DFT results

PtCo₄Ni₃ in #25 by BLYP (remark: doubtful: it includes the strain energy of another functional's geometry) -> ΔE_f 0.05 eV/atom
YCoRuGe2 in I-4m2 by MACE-MPA-0 (machine-learned potential) -> ΔE_f -0.63 eV/atom
Ca₂Pt₂Zn in #71 by LDA (remark: doubtful: it includes the strain energy of another functional's geometry) -> ΔE_f -0.85 eV/atom
Ge5STe4 in Imm2 by r2SCAN+rVV10 (remark: doubtful: it includes the strain energy of another functional's geometry) -> ΔE_f -0.05 eV/atom
LaYGeN₂O₂ in #156 by r2SCAN -> ΔE_f -1.98 eV/atom
LaRe₂B₂ in #139 by r2SCAN -> ΔE_f -0.26 eV/atom
Ni₅Cu₂ in #71 by BEEF-vdW (remark: doubtful: it includes the strain energy of another functional's geometry) -> ΔE_f 0.05 eV/atom
BaSrCaFeO6 in P42/mmc by r2SCAN (remark: doubtful: it includes the strain energy of another functional's geometry) -> ΔE_f -2.38 eV/atom
VMo5ZrN7 in R3m by PBEsol -> ΔE_f -0.58 eV/atom
BeZnSnGeP₄ in #40 by PBEsol (remark: doubtful: it relaxed to a cell whose proportions differ from the given one's by over 8%) -> ΔE_f -0.17 eV/atom
Zr₆RuO in #2 by SOGGA (remark: doubtful: it includes the strain energy of another functional's geometry) -> ΔE_f -0.83 eV/atom
Ru₄IrCu₃Al₈ in #38 by PBEsol -> ΔE_f -0.58 eV/atom
CrTi2ZrN4 in R3m by r2SCAN (remark: doubtful: it includes the strain energy of another functional's geometry) -> ΔE_f -1.63 eV/atom
Ca₂AgCuAs₂ in #187 by r2SCAN-L (remark: doubtful: it includes the strain energy of another functional's geometry) -> ΔE_f -0.81 eV/atom
Ta4TiNbFe2 in P4/mmm by LDA (remark: doubtful: it includes the strain energy of another functional's geometry) -> ΔE_f -0.10 eV/atom
CsCl-type scandium arsenide in #221 by mBEEF -> ΔE_f -0.93 eV/atom; vs experiment: ScAs (NaCl structure, Fm-3m): formation enthalpy -65.2 kcal/mol
HfFe₄Ag in #216 by HSE06 -> ΔE_f 0.03 eV/atom
VPt₂SSe₅ in #156 by SevenNet-0 (machine-learned potential) (remark: doubtful: it includes the strain energy of another functional's geometry) -> ΔE_f -0.47 eV/atom
CoNi₃GeSi₃ in #146 by SevenNet-l3i5 (machine-learned potential) -> ΔE_f -0.42 eV/atom
C₁₈H₁₂As₄ in #2 by r2SCAN+D3(BJ) (remark: doubtful: the cells may differ in a second way, such as a distortion that only some of them made, so their differences needn't come from the stated change) -> ΔE_f 0.21 eV/atom
Mo₂WSi₃C₆ in #156 by vdW-DF3-opt1 -> ΔE_f 0.13 eV/atom
BiInS₃ in #160 by LDA -> ΔE_f -0.59 eV/atom
Ga₂Al₃BN₆ in #146 by SCAN+rVV10 (remark: doubtful: it includes the strain energy of another functional's geometry) -> ΔE_f -1.21 eV/atom
TiNbO₄ in #119 by PBEsol -> ΔE_f -2.88 eV/atom